Computed values

| crystal | symmetry | case | method | average outward breathing displacement of the defect's nearest neighbours [Å] | maximum host-atom displacement [Å] |
|---|---|---|---|---|---|
| Zn3Hg2MgS6 | Cm, monoclinic | neutral missing sulfur atom (site 5 of 6), 24-atom supercell | DFT-PBE | -0.130 | 0.724 |
| W3NbS4Se4 | P3m1, trigonal | neutral missing selenium atom (site 3 of 4), 36-atom supercell | PBE+D3(BJ) | -0.046 | 0.050 |
| Co4NbTi | F-43m, cubic | neutral missing niobium atom, 24-atom supercell | DFT-PBE | -0.042 | 0.353 |
| HfZrTi2O8 | C222 | neutral Ti vacancy, 36-atom cell | DFT-PBEsol | -0.071 | 0.893 |
| Co3Ti3Ge2Si | P3, trigonal | neutral missing germanium atom (next to 6 Co and 3 Ti), 27-atom supercell | DFT-PBEsol | -0.214 | 0.524 |
| ZrHf2CN2 | P3m1, trigonal | neutral missing nitrogen atom (next to 6 Hf), 24-atom supercell | DFT-PBEsol | 0.040 | 0.043 |
| V2S3Te | P3m1, trigonal | neutral sulfur-on-tellurium antisite, 24-atom supercell | PBE+D3(BJ) | -0.051 | 0.074 |
| Fe4O3F5 | Amm2, orthorhombic | neutral missing oxygen atom (site 3 of 3), 24-atom supercell | DFT-PBE | 0.316 | 0.516 |
| Ti2SrBaO6 | I4mm, tetragonal | neutral missing oxygen atom (5-fold site), 30-atom supercell | DFT-PBEsol | 0.100 | 0.212 |
| GeSiO4 | Cmmm, orthorhombic | neutral missing germanium atom, 24-atom supercell | DFT-r2SCAN | 0.077 | 0.114 |
| Ti2SiGe | Pmmm, orthorhombic | neutral missing titanium atom (site 2 of 2), (100) biaxial strain ε = -1.2% (indexed on the ordered crystal's axes), 32 atoms per cell | DFT-PBE | -0.067 | 0.129 |
| Al3YO6 | R3, rhombohedral | neutral missing aluminum atom (site 1 of 3), 40-atom supercell | DFT (LDA) | 0.162 | 0.649 |